DFT results

## B4 ZnO, Cu_Zn, net charge: +1, number of unpaired electrons: 2
r2SCAN meta-GGA results
remark: sensitive to a small gap between the defect's levels
on-site IFC of Cu (softest axis): 9.5 eV/Å²
Cu self-force constant in the principal direction of intermediate stiffness: 11.4 eV/Å²
on-site IFC of Cu (stiffest axis): 13.0 eV/Å²